Compound & Space group & Case & Method & Result \\
\hline
AuPd2In & P4/mmm, No. 123 & - & HSEsol & density of states within about 0.2 eV of the Fermi level 0.162 states/eV per atom; mean Fermi velocity 7.298 10⁵ m/s \\
RhAg4 & I4/m, No. 87 & +2.4% uniaxial deformation along [001] & r2SCAN & lowest optical phonon at the zone centre (negative if imaginary) 106.2 cm⁻¹ \\
Ba2PSbO6 & Fm-3m, No. 225 & - & SevenNet-l3i5+D3(BJ) (machine-learned potential) & lowest optical phonon at the zone centre (negative if imaginary) -220.2 cm⁻¹ \\
Ga4In & C2/m, No. 12 & - & PBEsol & resistivity at 300 K 22.8 μΩ cm \\
Ruddlesden–Popper K2SrTa2O7 & - & under 3 GPa pressure & PBEsol & static dielectric constant 40.2 \\
PbTl2Se2O8 & R-3m, No. 166 & - & PBEsol & formation energy -0.91 eV per atom \\
HfTi3C2N2 & I4/mmm, No. 139 & - & HISS & theoretical band gap 0.00 eV \\
MgZnIn & F-43m, No. 216 & keeping the MgAuIn lattice & r2SCAN & resistivity at 300 K 7.0 μΩ cm \\